Calculated properties

DFT (r2SCAN) predicts that the recoil ejection of GeCl2 from the surface of clean Ge(100)-p(2×2) buckled-dimer surface after addition of 12.5 Cl atoms per nm² (COM kick to GeCl2 along the outward normal, 2 Ge-Ge bonds to slab, group's Ge at depth 1.46 Å from topmost atom, A_cell = 1.28 nm², T = 0 K) (remark: Bader's method divides the host's own bonds unreliably) has an initial Bader charge of the Ge recoil atom of 0.97 e and a pre-recoil average Bader net charge of the germanium atoms bonded to it of 0.71 e.
DFT (r2SCAN) predicts that the recoil ejection of GeH2SiF3 from the surface of H-terminated Si0.5Ge0.5(100)-(2×1) (one H per dimer atom) after addition of 4.9 HF per nm² (1.22 nm² cell, 0 K, initial velocity along the outward normal given to the whole GeH2SiF3 unit, which is anchored by 1 Ge-Si bond and whose Ge sits 1.66 Å below the top atom) (remark: Bader's method divides the host's own bonds unreliably) has an initial Bader charge of the Ge recoil atom of 0.42 e and a pre-recoil average Bader net charge of the silicon atoms bonded to it of 0.22 e.